- RbMnBr2Cl in R-3m: r2SCAN+U+rVV10 largest sphere-integrated spin magnetisation 4.53 μ_B
- LaFeC2 in P41: r2SCAN net magnetic moment μ 0.00 Bohr magnetons per atom
- Sc3Mg in Immm: r2SCAN R(450 nm) 50 %, R(550 nm) 59 %, R(633 nm) 60 %, R(650 nm) 60 %
- Ba4YPt3O12 in C2/m: r2SCAN Bader volume averaged over Ba sites 23.5 Å3, Bader volume averaged over Y sites 11.7 Å3, Bader volume averaged over Pt sites 12.2 Å3, Bader volume averaged over O sites 13.3 Å3